{"compound": "W2S3Te", "space_group": "Imm2", "method": "PET-OMat-S+D3(BJ) (machine-learned potential)", "formation energy [eV per atom]": -0.72}
{"compound": "cubic RbPbI3", "space_group": "Pm-3m", "method": "PBE+SOC", "formation energy [eV per atom]": -1.02}
{"compound": "VSn3S8", "space_group": "R-3m", "method": "PET-OMat-S (machine-learned potential)", "formation energy [eV per atom]": -0.45}
{"compound": "AlAgO3", "space_group": "Pm-3m", "method": "WC", "formation energy [eV per atom]": 0.03}
{"compound": "In3ClBr2", "space_group": "P-6m2", "method": "PET-OMat-S (machine-learned potential)", "formation energy [eV per atom]": -0.82}
{"compound": "TiNbSi4", "space_group": "F222", "method": "MACE-MPA-0 (machine-learned potential)", "formation energy [eV per atom]": -0.56}
{"compound": "K3CuCr2O8", "space_group": "P-3m1", "method": "DFT-PBE", "formation energy [eV per atom]": -1.82}
{"compound": "Ir3MgN", "space_group": "Pm-3m", "method": "PET-OMat-S (machine-learned potential)", "formation energy [eV per atom]": 0.25}
{"compound": "Sc2YGa2N5", "space_group": "R3m", "method": "PET-OMat-S (machine-learned potential)", "formation energy [eV per atom]": -1.09}
{"compound": "Ag6SbBi", "space_group": "P-6m2", "method": "PET-MAD-S 1.6 (machine-learned potential)", "formation energy [eV per atom]": 0.16}
{"compound": "ordered Si0.5Ge0.5O2", "space_group": "Cmmm", "method": "DFT-PBEsol", "remark": "doubtful: it includes the strain energy of another functional's geometry", "formation energy [eV per atom]": -2.24}
{"compound": "GeSc2Se2Te2", "system": "freestanding sheet", "method": "rev-vdW-DF2", "formation energy [eV per atom]": -1.06}